Simulation summary

compound  symmetry  case  theory  valence band maximum below the vacuum level [eV]
inverse spinel MgGa2O4  P4122  (110) facet, outermost layer a half-occupied layer of Ga, subsurface MgGaO4 and Ga, from the bulk band edges  r²SCAN  6.81
delafossite AgAlO2  R-3m  (11-20) facet, outermost layer AgAlO2, subsurface AgAlO2, from the bulk band edges  HSE06  5.84
AgIn2AsTe2  I-4m2  (001) surface, ending in half a plane of Ag over Te, from the bulk band edges  HSE06  5.07
spinel ZnIn2O4  Fd-3m  (110) facet, outermost layer a half-occupied layer of InO2, subsurface ZnInO2, from the bulk band edges  r²SCAN  7.01
BaLa2PdO5  P4/mbm  (100) facet, outermost layer La, subsurface 2 O, from the bulk band edges  r²SCAN  1.91
Zn4SeS3  P-43m  (110) facet, outermost layer Zn2S2, subsurface Zn2SeS, from the bulk band edges  r²SCAN  6.17
NiAs-type MgTe  -  (10-12) facet, outermost layer Te, subsurface 2 Mg, from the bulk band edges  HSE06  5.28
Sr2ZnF6  Cmce  (011) facet, outermost layer a half-occupied layer of Sr, subsurface 3 F, a half-occupied layer of Sr, ZnF4 (out of Zn2F6) and 2 Sr, from the bulk band edges  r²SCAN  5.39
CuMgZnF6  P42nm  (001) facet, outermost layer ZnF2, subsurface MgF2, from the bulk band edges  HSE06  8.08
MgSc2S4  Fd-3m  (110) facet, outermost layer a half-occupied layer of S, subsurface a half-occupied layer of Sc, a half-occupied layer of S and MgScS2, from the bulk band edges  HSE06  6.87
Ruddlesden–Popper KLaTiO4  -  (001) facet, outermost layer K, subsurface O, from the bulk band edges  r²SCAN  3.96
half-Heusler HfPdSn  -  (100) facet, outermost layer HfSn, subsurface Pd, from the bulk band edges  HSE06  4.40
MnSb2Te4  C2/m  (010) surface, ending in MnSb2Te4 over MnSb2Te4, from the bulk band edges  r2SCAN+rVV10  4.93
VP4  C2/c  (010) facet, outermost layer 2 P, subsurface 2 P and V, from the bulk band edges  r²SCAN  4.87
BiB2O4F  P32  (2-1-11) facet, outermost layer O, subsurface O and O, from the bulk band edges  HSE06  8.10
CsRb2SiF7  P4/mbm  (100) surface, ending in Rb over F, from the bulk band edges  HSE06  6.96
CuCrHfS4  Imma  (001) facet, outermost layer Cu, subsurface Cr2S4, from the bulk band edges  r²SCAN  5.43
MnSnVF6  P-31c  (10-10) facet, outermost layer a half-occupied layer of Sn2F4, subsurface MnV, from the bulk band edges  r2SCAN+U  3.94
Hg3ZnS4  P-43m  (110) facet, outermost layer HgZnS2, subsurface S, from the bulk band edges  HSE06  6.23
KZnPO4  Pna21  (100) surface, ending in half a plane of K over O, Zn, PO, 2 O, 2 O, PO, Zn, O, 2 K and O, from the bulk band edges  r²SCAN  5.90
Pb7SnTe8  Fm-3m  (110) facet, outermost layer a half-occupied layer of Pb4Te4, subsurface Pb3SnTe4, from the bulk band edges  r2SCAN+rVV10  4.33
SrMn(CO3)2  R-3  (01-12) facet, outermost layer a half-occupied layer of O, subsurface C, O, a half-occupied layer of O and SrMn, from the bulk band edges  HSE06  7.18
Ca2Hf7O16  R-3  (01-12) surface, ending in O over O and Hf, from the bulk band edges  HSE06  7.07
Ag3PO4  P-43n  (211) facet, outermost layer 2 O, subsurface Ag, from the bulk band edges  r²SCAN  6.42